| crystal | symmetry | case | functional | remark | calculated gap between filled and empty levels [eV] |
|---|---|---|---|---|---|
| FeIP | Pmn2₁ | v(P)⁰, simulation box of 24 atoms | PBEsol | doubtful: the moment doesn't fit the electron count, so bands are partly filled on this k-mesh | 0.000 |